Calculated properties

crystal, space group, system, method, remark, result
monazite-type CaSO4, -, "Te substitutional on S (TeS), 1/4 substitution", SG4, -, calculated maximum gap around the Fermi energy 3.087 eV; calculated HOMO-LUMO gap 3.087 eV
In5Al3As6Sb2, "P1, No. 1", "neutral interstitial Sb (Sb_i), 32-atom simulation cell, with respect to the elemental phases", r²SCAN+rVV10, doubtful: it includes the strain energy of another functional's geometry, formation enthalpy 3.48 eV
YNi3AlTl, "Imma, No. 74", -, TM, -, average DOS within approximately ±0.4 eV of the Fermi level 0.820 states/eV per atom
YScRuAg, "P4mm, No. 99", "(110) slab, d_slab = 7.0 Å", r2SCAN, -, mean NN distance 2.765 Å; slab thickness between the outermost nuclei 5.090 Å; shortest interatomic distance 2.565 Å
L12 Pt3Sn, -, "Y substitutional on Sn (YSn), 1/8 substitution", TM, -, average DOS within approximately ±0.4 eV of the Fermi level 0.388 states/eV per atom
SrPd2GaSi, "P4/nmm, No. 129", "Sb substitutional on Si (SbSi), 1/8 substitution", PET-OMat-S (machine-learned potential), -, substitution energy -0.05 eV
Mn2FeAl, "P4mm, No. 99", -, r²SCAN+rVV10, -, average DOS within approximately ±0.4 eV of the Fermi level 0.690 states/eV per atom; spin polarization near the Fermi level -28.18 %; largest local magnetic moment (spin contribution) 3.558 μ_B
MnZn2N3, "Cmc21, No. 36", "(110) slab, d_slab = 9.4 Å", PBEsol, not the ground state, net magnetization 0.31 μB/atom
ordered VCl1.5Br1.5, "P-62m, No. 189", -, LDA, -, average DOS within approximately ±0.4 eV of the Fermi level 0.668 states/eV per atom; spin polarization near the Fermi level 73.89 %; largest local magnetic moment (spin contribution) 1.737 μ_B
Bi2O2S, "Pnnm, No. 58", "(001) slab, d_slab = 9.5 Å", HSE06, -, calculated band gap 1.28 eV
AuSnBi, "F-43m, No. 216", "neutral Bi-on-Au antisite (BiAu), 24-atom simulation cell, with respect to the elemental phases", r²SCAN+SOC, doubtful, formation enthalpy 1.17 eV
Mg4IrCu, P4/mmm, "neutral Cu-on-Mg antisite (13-fold site), 24-atom cell", AM05, -, average DOS within approximately ±0.4 eV of the Fermi level 0.328 states/eV per atom
Nb10SeO3, Amm2, -, r²SCAN+D3(BJ), -, mass density 7.804 g cm⁻³; mean NN distance 2.362 Å; a 4.428 Å; unit-cell parameter b 4.432 Å; unit cell dimension c 22.89 Å; average distance d_avg from O to the 6 nearest atoms 2.395 Å
MgRuFeP2, "I-4m2, No. 119", "Pt substitutional on Ru (PtRu), 1/5 substitution", HISS, -, average DOS within approximately ±0.4 eV of the Fermi level 0.236 states/eV per atom
In7P3As3Sb, "Imm2, No. 44", "Se substitutional on P (SeP) (site 2 of 3), 1/6 substitution", r²SCAN+SOC, doubtful: it includes the strain energy of another functional's geometry, substitution energy 0.17 eV
Mg2NiCu, "Fm-3m, No. 225", "(110) slab, d_slab = 8.7 Å", MACE-MPA-0 (machine-learned potential), -, surface energy per unit area 0.99 J/m2
Ca5ZnIn4, P4/mmm, -, PET-OMat-S (machine-learned potential), doubtful: it relaxed to a cell whose proportions differ from the given one's by over 8%, frequency of the lowest Γ-point optical mode (negative values denote imaginary frequencies) 43.32 cm^-1
BaGeN2, "I-42d, No. 122", -, TASK, -, 50th-percentile optical transition energy 8.193 eV
Ta2MoN3, "Pmc21, No. 26", "neutral vacant N site (VN) (next to 5 Ta), 24-atom simulation cell, with respect to the elemental phases", PET-OMAD-S (machine-learned potential), -, formation enthalpy 3.00 eV
KSe, "P-62m, No. 189", -, r2SCAN, -, a 8.919 Å; unit cell dimension c 6.048 Å
CaHgI2, "R-3m, No. 166", "(11-20) slab, d_slab = 6.6 Å", PBEsol, -, "calculated direct gap E_g,dir 3.085 eV"
CuAl8, -, "(100) slab, ~8 Å slab cut parallel to the {110} planes of the cubic parent structure", LDA, -, workfunction 3.77 eV
RbSrSb, "P4/nmm, No. 129", -, PBEsol, doubtful, m_h* (harmonic average over directions) 0.884 m0
NbIrZn, "P-62m, No. 189", "Li substitutional on Zn (LiZn), 1/9 substitution", r2SCAN, -, substitution energy 0.66 eV